DFT-r2SCAN run on wurtzite GaN, Be_Ga-As_N, charge +1 finished: Bader charge of one N atom 1.7 Å from the defect center = -1.59 e, average net Bader charge of 2 nitrogen atoms at a distance of 2.2 Å from the defect centre = -1.78 e, Bader charge of one Ga atom 2.9 Å from the defect center = 1.45 e, Bader charge of one Ga atom 3.0 Å from the defect center = 1.42 e, Bader charge of one Ga atom 3.1 Å from the defect center = 1.44 e, Bader charge of one N atom 3.2 Å from the defect center = -1.61 e
r2SCAN on r2SCAN+rVV10 geometries run on TiN(100) (clean surface), N atom (in C4H12NSi; bonded to H, C and Si, and to Ti of the surface) of the adsorbed product of the step SiH2(NHtBu)2 → SiH2(NHtBu)* + NHtBu*, coverage 0.86 per nm² (remark: the program warned about the relaxation's electronic state; the product may have lower forms) finished: Bader charge on N in the ground state = -1.62 e
DFT-r2SCAN run on wurtzite AlN (P63mc), Ca on Al's site next to interstitial H, charge 0, atom: N with 1 H at 1.02 Å, 3 Al at 1.93 to 1.94 Å and 1 Ca at 2.23 Å, 1.0 Å from the defect finished: ground-state Bader charge of N = -2.04 e, change in N Bader charge relative to the perfect crystal = 0.36 e
r2SCAN on r2SCAN+rVV10 geometries run on half-monolayer (2×1) phase of O in triply coordinated sites on Mo(110), N atom (bonded to 2 C and Ti; one of 2 alike) of intact adsorbed Ti(NMe2)4, coverage 0.89 per nm² (remark: at best metastable, as a reacted form is lower) finished: Bader charge on N in the ground state = -1.22 e, final-state partial charge on N from Bader analysis, including the charge of the core hole = -1.18 e, change in adsorbate Bader electron population from the ground state to the core-hole state (overestimates electron transfer) = 0.64, range (max − min) of N 1s shifts over like atoms in the initial-state approximation = 0.19 eV
r2SCAN on r2SCAN+rVV10 geometries run on Pd(111) (clean surface), N atom (bonded to 2 C and Hf; one of 2 alike) of intact adsorbed Hf(NMe2)4, coverage 0.95 per nm² finished: Bader charge on N in the ground state = -1.28 e, final-state partial charge on N from Bader analysis, including the charge of the core hole = -1.19 e, change in adsorbate Bader electron population from the ground state to the core-hole state (overestimates electron transfer) = 0.63
DFT-r2SCAN run on β-Si₃N₄, point defect Au_Si, charge -3, atom: N with 2 Si at 1.62 Å and 1 Au at 2.46 Å, 2.5 Å from the defect finished: ground-state Bader charge of N = -2.18 e, change in N Bader charge relative to the perfect crystal = 0.13 e
r2SCAN on r2SCAN+rVV10 geometries run on (0001)-oriented crystalline SiO₂ (α-quartz) with 9.7 geminal surface hydroxyls per nm², N atom (in C6H20AlN3; bonded to H, 2 C and Al; donating an H bond to O; N-C 1.48 to 1.49 Å, N-Al 1.98 Å) of reacted Al(NMe2)3 (turned into C6H20AlN3 (with H2 from the slab, on O)), coverage 0.70 per nm² (remark: other products may be lower) finished: Bader charge on N in the ground state = -1.34 e, final-state partial charge on N from Bader analysis, including the charge of the core hole = -1.28 e, change in adsorbate Bader electron population from the ground state to the core-hole state (overestimates electron transfer) = 0.09
DFT-r2SCAN run on h-BN (P63/mmc), Mg on B's site next to N on B's site, at the measured lattice, charge -1 finished: Bader charge of one N atom 1.0 Å from the defect center = -1.34 e, q_Bader(N) for one atom 1.8 Å from the defect center (lower of 2 distinct values at this distance) = -2.20 e, net Bader charge of one nitrogen atom located 1.8 Å from the center of the defect, for the higher-valued of 2 kinds of site there = -0.01 e, Bader charge of one N atom 2.1 Å from the defect center = -1.52 e, average net Bader charge of 2 boron atoms at a distance of 2.2 Å from the defect centre = 2.19 e, Bader charge of one N atom 2.5 Å from the defect center = -2.19 e
r2SCAN on r2SCAN+rVV10 geometries run on uncovered (111) face of In₂O₃ in its bixbyite form, N atom (bonded to 2 C and Hf) of intact adsorbed HfCp(NMe2)3, coverage 0.56 per nm² (remark: at best metastable, as a reacted form is lower) finished: Bader charge on N in the ground state = -1.27 e, final-state partial charge on N from Bader analysis, including the charge of the core hole = -1.20 e, change in adsorbate Bader electron population from the ground state to the core-hole state (overestimates electron transfer) = 0.16
DFT-r2SCAN run on TiN(111)/o-Hf₀.₅Zr₀.₅O₂/TiN(111) capacitor with 5.6 excess O atoms/nm², N atom (bonded to 6 Ti at 2.06 to 2.16 Å; 3.0 Å from the defect's centre; 1.1 Å into the electrode from the electrode's outer plane that the polarization points towards) at Cl on O's site (1.5 Å into the orthorhombic Hf0.5Zr0.5O2 from the electrode's outer plane that the polarization points towards) in a stack (remark: one small model of the interface; the oxide has a head-to-head domain wall) finished: Bader charge on N in the ground state = -1.84 e
r2SCAN on r2SCAN+rVV10 geometries run on Rh(111) (clean surface), N atom (in NH2; bonded to 2 H, and to 2 Rh of the surface) of the adsorbed product of the step NH3 → NH2* + H* (NH3 dissociates at a bond to H), coverage 1.01 per nm² (remark: the product may have lower forms) finished: Bader charge on N in the ground state = -1.07 e, final-state partial charge on N from Bader analysis, including the charge of the core hole = -1.23 e, change in adsorbate Bader electron population from the ground state to the core-hole state (overestimates electron transfer) = 0.68
r2SCAN on r2SCAN+rVV10 geometries run on amorphous HfO₂ with a surface OH density of 6.7 nm⁻², N atom (bonded to H and 2 C, and to Hf of the surface) of intact adsorbed HNEtMe, coverage 0.84 per nm² (remark: one small patch, and a learned potential made the glass) finished: Bader charge on N in the ground state = -1.18 e, final-state partial charge on N from Bader analysis, including the charge of the core hole = -1.18 e, change in adsorbate Bader electron population from the ground state to the core-hole state (overestimates electron transfer) = 0.15
r2SCAN on r2SCAN+rVV10 geometries run on monoclinic ZrO₂(1̄11) hydroxylated to 4.5 bridged OH groups/nm², N atom (bonded to 3 H, and to Zr of the surface; donating an H bond to O) of intact adsorbed NH3, coverage 0.75 per nm² (remark: a bond of the surface opens) finished: Bader charge on N in the ground state = -1.32 e, final-state partial charge on N from Bader analysis, including the charge of the core hole = -1.32 e, change in adsorbate Bader electron population from the ground state to the core-hole state (overestimates electron transfer) = 0.18
r2SCAN on r2SCAN+rVV10 geometries run on OH/H-terminated Si(100)-(2×1) (one of each per dimer, all OH on the same side of the dimer row), N atom (in C16H41HfN4; bonded to H, 2 C and Hf) of reacted Hf(NEt2)4 (turned into C16H41HfN4 (with H from the slab, on O)), coverage 0.42 per nm² (remark: the surface is metastable, as it has a lower form; other products may be lower) finished: Bader charge on N in the ground state = -1.15 e, final-state partial charge on N from Bader analysis, including the charge of the core hole = -1.21 e, change in adsorbate Bader electron population from the ground state to the core-hole state (overestimates electron transfer) = 0.10
r2SCAN on r2SCAN+rVV10 geometries run on clean (101)-oriented anatase-type TiO₂ surface, N atom (bonded to N, and to Ti of the surface) of intact adsorbed N2O, coverage 0.86 per nm² finished: Bader charge on N in the ground state = 0.28 e
r2SCAN on r2SCAN+rVV10 geometries run on distorted, bare (100) slab of cubic TaN, N atom (bonded to 2 C and Hf) of intact adsorbed Hf(NMe2)4, coverage 0.65 per nm² (remark: the thin slab distorts; the surface is metastable, as it has a lower form) finished: Bader charge on N in the ground state = -1.27 e
r2SCAN on r2SCAN+rVV10 geometries run on amorphous Al₂O₃ with a surface OH density of 7.2 nm⁻², N atom (in C11H24N3Zr; bonded to 2 C and Zr; accepting an H bond from O; one of 2 alike) of reacted ZrCp(NMe2)3 (turned into C11H24N3Zr (with H from the slab, on O)), coverage 0.45 per nm² (remark: one small patch, and a learned potential made the glass; the surface is metastable, as it has a lower form; other products may be lower) finished: Bader charge on N in the ground state = -1.27 e, final-state partial charge on N from Bader analysis, including the charge of the core hole = -1.20 e, change in adsorbate Bader electron population from the ground state to the core-hole state (overestimates electron transfer) = 0.11, range (max − min) of N 1s shifts over like atoms in the initial-state approximation = 0.16 eV
DFT-r2SCAN run on an extra N atom in amorphous W4N, in one cell, at the highest saddle of the easiest endless path, with nearby atoms W 1.91, W 1.96, W 2.03, W 2.17 Å away (remark: a learned potential made the glass) finished: N Bader charge = -1.36 e, approximate partial molar volume of nitrogen (per atom) = 8.3 Å³, largest displacement magnitude among host atoms (on N) = 1.31 angstrom
r2SCAN on r2SCAN+rVV10 geometries run on amorphous Ta₂O₅ with a surface OH density of 4.7 nm⁻², N atom (bonded to 2 H and C, and to Ta of the surface) of intact adsorbed aniline, coverage 0.79 per nm² (remark: one small patch, and a learned potential made the glass; the surface is metastable, as it has a lower form) finished: Bader charge on N in the ground state = -1.26 e, final-state partial charge on N from Bader analysis, including the charge of the core hole = -1.28 e, change in adsorbate Bader electron population from the ground state to the core-hole state (overestimates electron transfer) = 0.16
DFT-r2SCAN run on added nitrogen atom in amorphous W₃₆Si₁₄N₅₀, in one cell, at the most stable site, with nearby atoms Si 1.69, Si 1.74, W 2.15, W 2.30 Å away (remark: a learned potential made the glass) finished: N Bader charge = -1.97 e, approximate partial molar volume of nitrogen (per atom) = 4.6 Å³, N-induced change in total cell magnetization = -0.64 μB, largest displacement magnitude among host atoms (on N) = 1.23 angstrom
r2SCAN on r2SCAN+rVV10 geometries run on Ru(0001), with a quarter layer of O in hcp hollows (2×2), N atom (bonded to H, C and Si; donating an H bond to O; one of 2 alike) of intact adsorbed SiH2(NHtBu)2, coverage 0.57 per nm² (remark: at best metastable, as a reacted form is lower) finished: Bader charge on N in the ground state = -1.62 e, final-state partial charge on N from Bader analysis, including the charge of the core hole = -1.45 e, change in adsorbate Bader electron population from the ground state to the core-hole state (overestimates electron transfer) = 0.35
DFT-r2SCAN run on monoclinic HfO₂(010) sandwiched between TiN(001) electrodes, N atom (bonded to 5 Ti at 2.04 to 2.08 Å; 2.2 Å from the defect's centre; 4.2 Å into the electrode from the electrode's other outer plane) at a Ti vacancy (4.2 Å into the electrode from the electrode's outer plane) in a stack (remark: one small model of the interface; the stack has a lower, rebuilt form) finished: Bader charge on N in the ground state = -1.69 e
DFT-r2SCAN run on zinc blende GaP, V_P-N_P, charge +3, atom: N with 4 Ga at 1.95 to 2.11 Å, part of the defect finished: ground-state Bader charge of N = -1.35 e
r2SCAN on r2SCAN+rVV10 geometries run on half-monolayer (2×1) phase of O in triply coordinated sites on W(110), N atom (in C6H18N3Ti; bonded to 2 C and Ti; one of 2 alike) of the adsorbed product of the step Ti(NMe2)4 → Ti(NMe2)3* + NMe2*, coverage 0.88 per nm² (remark: the product may have lower forms) finished: Bader charge on N in the ground state = -1.23 e, final-state partial charge on N from Bader analysis, including the charge of the core hole = -1.18 e, change in adsorbate Bader electron population from the ground state to the core-hole state (overestimates electron transfer) = 0.61
DFT-r2SCAN run on Si₂N₂O (Cmc2₁), point defect Cu_Si, charge -3 finished: Bader charge of one N atom 1.9 Å from the defect center = -2.22 e, average net Bader charge of 2 nitrogen atoms at a distance of 2.0 Å from the defect centre = -2.22 e, Bader charge of one O atom 2.0 Å from the defect center = -1.54 e, average net Bader charge of 2 silicon atoms at a distance of 2.9 Å from the defect centre = 3.15 e, average net Bader charge of 3 silicon atoms at a distance of 3.0 Å from the defect centre = 3.14 e, average net Bader charge of 2 silicon atoms at a distance of 3.1 Å from the defect centre = 3.12 e